formula & space group & functional & remark & result & observed \\
\hline
Bi3NbO7 & P2_1 & DFT-HSE06 & - & calculated smallest valence-to-conduction band separation at the same k-point 3.69 eV; calculated fundamental gap including spin–orbit effects 3.14 eV; mass per unit volume 8.33 g/cm^3; formation energy with respect to competing phases 8 meV atom⁻¹ & - \\
BiInO3 & R3c & DFT-HSE06 & - & calculated smallest valence-to-conduction band separation at the same k-point 4.41 eV & - \\
BiFeO3 & Cc & DFT-HSE06 & - & calculated smallest valence-to-conduction band separation at the same k-point 3.70 eV; mass per unit volume 7.60 g/cm^3; formation energy with respect to competing phases 12 meV atom⁻¹ & BiFeO3 (R3c): density = 8.39 g/cm³ (polycrystal, X-ray) \\
Ac2O3 & Pnma & DFT-HSE06 & - & calculated smallest valence-to-conduction band separation at the same k-point 4.25 eV; calculated fundamental gap including spin–orbit effects 3.80 eV & - \\
Be2BAsSe2 & Cmc21 & DFT-HSE06 & - & calculated smallest valence-to-conduction band separation at the same k-point 3.13 eV; calculated fundamental gap including spin–orbit effects 2.49 eV; mass per unit volume 4.56 g/cm^3; formation energy with respect to competing phases 168 meV atom⁻¹ & - \\
Ca3PdP2 & Pnma & DFT-HSE06 & - & calculated smallest valence-to-conduction band separation at the same k-point 0.76 eV & - \\
ZnO & Pnma & DFT-HSE06 & - & calculated smallest valence-to-conduction band separation at the same k-point 2.61 eV & ZnO (P63mc): band gap = 3.4 eV (0 K) \\
Pd3SnO8 & P2/m & DFT-HSE06 & - & calculated smallest valence-to-conduction band separation at the same k-point 2.87 eV & - \\
SrS2O6 & R-3m & DFT-HSE06 & - & calculated smallest valence-to-conduction band separation at the same k-point 6.52 eV & - \\
CaRuO4 & Pbcn & DFT-HSE06 & - & calculated smallest valence-to-conduction band separation at the same k-point 2.16 eV & - \\
ordered Hf0.25Zr0.75O2 & I-42m & DFT-HSE06 & - & calculated smallest valence-to-conduction band separation at the same k-point 5.88 eV & - \\
SmOBr & P4/nmm & DFT-HSE06 & 4f levels left out & calculated smallest valence-to-conduction band separation at the same k-point 5.59 eV; calculated fundamental gap including spin–orbit effects 5.45 eV & - \\
ordered Cd0.5Zn0.5Te0.5S0.5 & Pca2_1 & DFT-HSE06 & - & calculated smallest valence-to-conduction band separation at the same k-point 2.10 eV; mass per unit volume 5.28 g/cm^3; formation energy with respect to competing phases 82 meV atom⁻¹ & - \\
CaNb2O6 & P-3 & PBE0 & - & calculated smallest valence-to-conduction band separation at the same k-point 6.26 eV; calculated fundamental gap including spin–orbit effects 6.26 eV; mass per unit volume 4.46 g/cm^3; formation energy with respect to competing phases 24 meV atom⁻¹ & CaNb2O6 (fersmite, Pbcn): density = 4.79 g/cm³ (natural mineral, about 6 wt% rare-earth oxides and 2 wt% TiO2) \\
RuPtSb6 & C2/m & DFT-HSE06 & - & calculated smallest valence-to-conduction band separation at the same k-point 0.08 eV & - \\
ZnBeSi2N4 & Pc & DFT-HSE06 & - & calculated smallest valence-to-conduction band separation at the same k-point 6.15 eV; mass per unit volume 4.17 g/cm^3; formation energy with respect to competing phases 34 meV atom⁻¹ & - \\